formula, space group, measured, functional, effective mass of electrons [m_e]
hexagonal diamond Si, P6₃/mmc, Si (phase not stated): electron mass = 0.19 m_e (smallest effective mass), PBEsol, 0.27